* calcium copper oxide CaCu₂O₄ in Pmna, substitutional cadmium on the copper site, site fraction 1/8: r²SCAN net spin moment of the cell 1 μB, largest spin moment on one atom 0.238 μB
* CrAu₅ intermetallic in Cmmm, neutral interstitial oxygen atom, 24 atoms/cell: r²SCAN density of states within about 0.4 eV of the Fermi level 0.357 states/eV per atom, spin polarisation near the Fermi level -7.44 %, net spin moment of the cell 0.625 μB, largest spin moment on one atom 3.948 μB
* ZrNiCuZn intermetallic in F4̄3m, substitutional platinum on the nickel site, site fraction 1/8: GGA-PBEsol substitution energy -0.89 eV
* CdHgSSe in P3m1: PET-OMat-S+D3(BJ) (machine-learned potential) volume 27.3 Å³/atom